Computed values

| formula | case | theory | remark | result |
|---|---|---|---|---|
| amorphous ZrO2 | one H2 molecule, at one cell's lowest site, centred 2.45 Å from the nearest atom of the undisturbed glass, closest contact H to O 2.38 Å, at rest | r2SCAN+rVV10 | a learned potential made the glass; for the intact gas, which may also react with the glass | harmonic wavenumber of the guest with the glass held still (highest mode) 4290 cm-1; harmonic wavenumber of the guest with the glass held still (2nd highest mode) 620 cm-1; harmonic wavenumber of the guest with the glass held still (3rd highest mode) 560 cm-1; harmonic wavenumber of the guest with the glass held still (4th highest mode) 480 cm-1; harmonic wavenumber of the guest with the glass held still (5th highest mode) 410 cm-1; harmonic wavenumber of the guest with the glass held still (6th highest mode) 280 cm-1 |
| a-SiN:H with 20 at.% H (Si44N62H26 model) | one NH3 molecule, at the transition state in the bottleneck of one simulation cell, within a ring of 6 Si and 6 N, centered 2.03 Å from the nearest atom of the unperturbed glass, shortest contact H···N 1.49 Å | r2SCAN+rVV10 | the glass is a bond-switching model; for the intact gas, which may also react with the glass; a lower path may be missing | harmonic wavenumber of the guest with the glass held still (7th highest mode) 820 cm-1; harmonic wavenumber of the guest with the glass held still (8th highest mode) 730 cm-1; harmonic wavenumber of the guest with the glass held still (9th highest mode) 650 cm-1; harmonic wavenumber of the guest with the glass held still (10th highest mode) 500 cm-1; harmonic wavenumber of the guest with the glass held still (11th highest mode) 370 cm-1 |
| amorphous SiC:H with a hydrogen content of 42 at.% (simulation cell Si40C44H60) | one CH4 molecule, at rest in the deepest energy well of a single cell, centered 2.2 Å from the closest atom of the undisturbed matrix, with a closest H–H contact of 1.89 Å | r2SCAN+rVV10 | the glass is a bond-switching model | harmonic wavenumber of the guest with the glass held still (7th highest mode) 1330 cm-1; harmonic wavenumber of the guest with the glass held still (8th highest mode) 1320 cm-1; harmonic wavenumber of the guest with the glass held still (9th highest mode) 1310 cm-1; harmonic wavenumber of the guest with the glass held still (10th highest mode) 330 cm-1; harmonic wavenumber of the guest with the glass held still (11th highest mode) 310 cm-1; harmonic wavenumber of the guest with the glass held still (12th highest mode) 310 cm-1 |
| porous carbon-doped oxide (SiCOH) with a methyl-to-silicon ratio of 2:3 (Si27C18O45H54 supercell) | one Xe atom, static, min.-energy site, 1 cell, d(center–nearest atom) = 3.34 Å in pristine glass, min. contact d(Xe···H) = 3.38 Å | r2SCAN+rVV10 | the glass is a bond-switching model | harmonic wavenumber of the guest with the glass held still (highest mode) 30 cm-1; harmonic wavenumber of the guest with the glass held still (2nd highest mode) 20 cm-1; harmonic wavenumber of the guest with the glass held still (3rd highest mode) 20 cm-1 |
| SiO2 (amorphous, densified) | one HCl molecule, static, min.-energy site, 1 cell, d(center–nearest atom) = 3.01 Å in pristine glass, min. contact d(H···O) = 2.04 Å | r2SCAN+rVV10 | the glass is a bond-switching model; for the intact gas, which may also react with the glass | harmonic wavenumber of the guest with the glass held still (highest mode) 2790 cm-1; harmonic wavenumber of the guest with the glass held still (2nd highest mode) 450 cm-1; harmonic wavenumber of the guest with the glass held still (3rd highest mode) 280 cm-1; harmonic wavenumber of the guest with the glass held still (4th highest mode) 140 cm-1; harmonic wavenumber of the guest with the glass held still (5th highest mode) 120 cm-1; harmonic wavenumber of the guest with the glass held still (6th highest mode) 90 cm-1 |
| a-C:H with a hydrogen content of 36 at.% (simulation cell C96H54) | one Kr atom, one cell's bottleneck, TS, ring atoms: 21 C, center to nearest atom of undisturbed glass: 1.72 Å, shortest contact: Kr–H 2.11 Å | r2SCAN+rVV10 | the glass is a bond-switching model | harmonic wavenumber of the guest with the glass held still (highest mode) 240 cm-1; harmonic wavenumber of the guest with the glass held still (2nd highest mode) 130 cm-1 |
| amorphous SiBCN network in which 8% of the atoms are hydrogen (simulation cell Si28B24N54C8H10) | one NH3 molecule, static, min.-energy site, 1 cell, d(center–nearest atom) = 1.83 Å in pristine glass, min. contact d(N···Si) = 1.88 Å | r2SCAN+rVV10 | the glass is a bond-switching model; bonds of the glass change; for the intact gas, which may also react with the glass; counted from a lower form of the glass | harmonic wavenumber of the guest with the glass held still (7th highest mode) 910 cm-1; harmonic wavenumber of the guest with the glass held still (8th highest mode) 800 cm-1; harmonic wavenumber of the guest with the glass held still (9th highest mode) 470 cm-1; harmonic wavenumber of the guest with the glass held still (10th highest mode) 380 cm-1; harmonic wavenumber of the guest with the glass held still (11th highest mode) 240 cm-1; harmonic wavenumber of the guest with the glass held still (12th highest mode) 170 cm-1 |
| PSG with a cation fraction P/(P + Si) of 1/9 (model Si32P4O74) | one Xe atom, static, min.-energy site, 1 cell, d(center–nearest atom) = 3 Å in pristine glass, min. contact d(Xe···O) = 3.25 Å | r2SCAN+rVV10 | the glass is a bond-switching model; bonds of the glass change; counted from a lower form of the glass | harmonic wavenumber of the guest with the glass held still (highest mode) 80 cm-1; harmonic wavenumber of the guest with the glass held still (2nd highest mode) 70 cm-1; harmonic wavenumber of the guest with the glass held still (3rd highest mode) 40 cm-1 |
| a-SiCN:H with 39 at.% H (modeled as Si36N22C28H54) | one HCl molecule, saddle-point configuration at the limiting constriction of one cell, centered 0.98 Å from the nearest atom of the unperturbed glass matrix, minimum contact distance 2.05 Å (H to H) | r2SCAN+rVV10 | the glass is a bond-switching model; for the intact gas, which may also react with the glass; the gas reacts beyond the saddle | harmonic wavenumber of the guest with the glass held still (highest mode) 2870 cm-1; harmonic wavenumber of the guest with the glass held still (2nd highest mode) 350 cm-1; harmonic wavenumber of the guest with the glass held still (3rd highest mode) 250 cm-1; harmonic wavenumber of the guest with the glass held still (4th highest mode) 170 cm-1; harmonic wavenumber of the guest with the glass held still (5th highest mode) 150 cm-1 |
| BPSG oxide with atomic ratios B/Si = 3/14 and P/Si = 2/14 (simulation cell Si28B6P4O75) | one Ar atom, static, min.-energy site, 1 cell, d(center–nearest atom) = 3.09 Å in pristine glass, min. contact d(Ar···O) = 3.17 Å | r2SCAN+rVV10 | the glass is a bond-switching model | harmonic wavenumber of the guest with the glass held still (highest mode) 90 cm-1; harmonic wavenumber of the guest with the glass held still (2nd highest mode) 30 cm-1; harmonic wavenumber of the guest with the glass held still (3rd highest mode) 20 cm-1 |
| amorphous HfSiO4 network | one H2O molecule, TS geometry, bottleneck site of one supercell, within a ring formed by 2 Hf, 5 Si and 7 O atoms, centred 1.82 Å from the closest atom of the undistorted network, shortest contact H···O = 1.77 Å | r2SCAN+rVV10 | a learned potential made the glass; for the intact gas, which may also react with the glass | harmonic wavenumber of the guest with the glass held still (highest mode) 3790 cm-1; harmonic wavenumber of the guest with the glass held still (2nd highest mode) 3570 cm-1; harmonic wavenumber of the guest with the glass held still (3rd highest mode) 1620 cm-1; harmonic wavenumber of the guest with the glass held still (4th highest mode) 590 cm-1; harmonic wavenumber of the guest with the glass held still (5th highest mode) 480 cm-1; harmonic wavenumber of the guest with the glass held still (6th highest mode) 430 cm-1 |
| a-SiCN:H with 21 at.% H (modeled as Si46N32C26H28) | one HCl molecule, static, min.-energy site, 1 cell, d(center–nearest atom) = 2.26 Å in pristine glass, min. contact d(H···C) = 1.90 Å | r2SCAN+rVV10 | the glass is a bond-switching model; for the intact gas, which may also react with the glass | harmonic wavenumber of the guest with the glass held still (highest mode) 2040 cm-1; harmonic wavenumber of the guest with the glass held still (2nd highest mode) 700 cm-1; harmonic wavenumber of the guest with the glass held still (3rd highest mode) 530 cm-1; harmonic wavenumber of the guest with the glass held still (4th highest mode) 180 cm-1; harmonic wavenumber of the guest with the glass held still (5th highest mode) 160 cm-1; harmonic wavenumber of the guest with the glass held still (6th highest mode) 110 cm-1 |
| amorphous Al2SiO5 network | one Ar atom, TS geometry, bottleneck site of one supercell, within a ring formed by 5 Al, 2 Si and 7 O atoms, centred 1.48 Å from the closest atom of the undistorted network, shortest contact Ar···O = 2.46 Å | r2SCAN+rVV10 | a learned potential made the glass; bonds of the glass change | harmonic wavenumber of the guest with the glass held still (highest mode) 300 cm-1; harmonic wavenumber of the guest with the glass held still (2nd highest mode) 190 cm-1 |
| organosilicate glass (SiCOH) with one methyl group to three Si (modelled as Si30C10O55H30) | one CO molecule, at one cell's lowest site, centred 3.03 Å from the nearest atom of the undisturbed glass, closest contact C to H 2.91 Å, at rest | r2SCAN+rVV10 | the glass is a bond-switching model | harmonic wavenumber of the guest with the glass held still (highest mode) 2190 cm-1; harmonic wavenumber of the guest with the glass held still (2nd highest mode) 100 cm-1; harmonic wavenumber of the guest with the glass held still (3rd highest mode) 90 cm-1; harmonic wavenumber of the guest with the glass held still (4th highest mode) 70 cm-1; harmonic wavenumber of the guest with the glass held still (5th highest mode) 60 cm-1 |
| amorphous SiOCN network in which 11% of the atoms are hydrogen (simulation cell Si40O40N18C10H14) | one NH3 molecule, static, min.-energy site, 1 cell, d(center–nearest atom) = 2.33 Å in pristine glass, min. contact d(N···Si) = 2.01 Å | r2SCAN+rVV10 | the glass is a bond-switching model | harmonic wavenumber of the guest with the glass held still (highest mode) 3530 cm-1; harmonic wavenumber of the guest with the glass held still (2nd highest mode) 3490 cm-1; harmonic wavenumber of the guest with the glass held still (3rd highest mode) 3400 cm-1; harmonic wavenumber of the guest with the glass held still (4th highest mode) 1620 cm-1; harmonic wavenumber of the guest with the glass held still (5th highest mode) 1620 cm-1; harmonic wavenumber of the guest with the glass held still (6th highest mode) 1320 cm-1 |
| amorphous Si2N2O network | one Kr atom, static, min.-energy site, 1 cell, d(center–nearest atom) = 2.52 Å in pristine glass, min. contact d(Kr···O) = 2.74 Å | r2SCAN+rVV10 | a learned potential made the glass | harmonic wavenumber of the guest with the glass held still (highest mode) 150 cm-1; harmonic wavenumber of the guest with the glass held still (2nd highest mode) 130 cm-1; harmonic wavenumber of the guest with the glass held still (3rd highest mode) 110 cm-1 |
| amorphous Si4O5N2 network | one Ar atom, static, min.-energy site, 1 cell, d(center–nearest atom) = 2.71 Å in pristine glass, min. contact d(Ar···O) = 2.85 Å | r2SCAN+rVV10 | a learned potential made the glass | harmonic wavenumber of the guest with the glass held still (highest mode) 170 cm-1; harmonic wavenumber of the guest with the glass held still (2nd highest mode) 80 cm-1; harmonic wavenumber of the guest with the glass held still (3rd highest mode) 60 cm-1 |
| fluorine-doped silicate glass (SiOF) with 7 at% F (Si36F8O68 supercell) | one Ar atom, TS structure at one cell's bottleneck, ring: 8 Si and 8 O, center to nearest atom of undisturbed glass: 1.76 Å, shortest contact: Ar–F 2.62 Å | r2SCAN+rVV10 | the glass is a bond-switching model | harmonic wavenumber of the guest with the glass held still (highest mode) 200 cm-1; harmonic wavenumber of the guest with the glass held still (2nd highest mode) 150 cm-1 |
| amorphous SiO2 containing one OH for every six silicon atoms (simulated as Si36O75H6) | one Kr atom, TS structure at one cell's bottleneck, ring: 10 Si and 10 O, center to nearest atom of undisturbed glass: 0.55 Å, shortest contact: Kr–H 2.52 Å | r2SCAN+rVV10 | the glass is a bond-switching model | harmonic wavenumber of the guest with the glass held still (highest mode) 170 cm-1; harmonic wavenumber of the guest with the glass held still (2nd highest mode) 110 cm-1 |
| amorphous Ta2O5 network | one H2 molecule, static, min.-energy site, 1 cell, d(center–nearest atom) = 3.15 Å in pristine glass, min. contact d(H···O) = 2.85 Å | r2SCAN+rVV10 | a learned potential made the glass | harmonic wavenumber of the guest with the glass held still (highest mode) 4330 cm-1; harmonic wavenumber of the guest with the glass held still (2nd highest mode) 220 cm-1; harmonic wavenumber of the guest with the glass held still (3rd highest mode) 210 cm-1; harmonic wavenumber of the guest with the glass held still (4th highest mode) 130 cm-1 |
| hydrogenated amorphous silicon (a-Si:H) containing 10% hydrogen (H12Si108 supercell) | one CO2 molecule, static, min.-energy site, 1 cell, d(center–nearest atom) = 2.36 Å in pristine glass, min. contact d(O···H) = 2.32 Å | r2SCAN+rVV10 | a learned potential made the glass; for the intact gas, which may also react with the glass | harmonic wavenumber of the guest with the glass held still (highest mode) 2400 cm-1; harmonic wavenumber of the guest with the glass held still (2nd highest mode) 1350 cm-1; harmonic wavenumber of the guest with the glass held still (3rd highest mode) 610 cm-1; harmonic wavenumber of the guest with the glass held still (4th highest mode) 600 cm-1; harmonic wavenumber of the guest with the glass held still (5th highest mode) 150 cm-1; harmonic wavenumber of the guest with the glass held still (6th highest mode) 110 cm-1 |
| Si22C22O33H66 model of organosilicate glass (SiCOH) with a methyl-to-silicon ratio of 1 | one CH4 molecule, single-cell bottleneck, center-to-nearest-atom distance 1.79 Å in the pristine glass, closest approach 2.25 Å between H and O, evaluated at the transition state | r2SCAN+rVV10 | the glass is a bond-switching model; one of the path's saddles is unconfirmed, so the barrier may be too low; a lower path may be missing | harmonic wavenumber of the guest with the glass held still (7th highest mode) 1330 cm-1; harmonic wavenumber of the guest with the glass held still (8th highest mode) 1320 cm-1; harmonic wavenumber of the guest with the glass held still (9th highest mode) 1310 cm-1; harmonic wavenumber of the guest with the glass held still (10th highest mode) 310 cm-1; harmonic wavenumber of the guest with the glass held still (11th highest mode) 260 cm-1; harmonic wavenumber of the guest with the glass held still (12th highest mode) 230 cm-1 |
| amorphous TiO2 network | one Ar atom, static, min.-energy site, 1 cell, d(center–nearest atom) = 2.3 Å in pristine glass, min. contact d(Ar···O) = 2.58 Å | r2SCAN+rVV10 | a learned potential made the glass | harmonic wavenumber of the guest with the glass held still (highest mode) 240 cm-1; harmonic wavenumber of the guest with the glass held still (2nd highest mode) 170 cm-1; harmonic wavenumber of the guest with the glass held still (3rd highest mode) 150 cm-1 |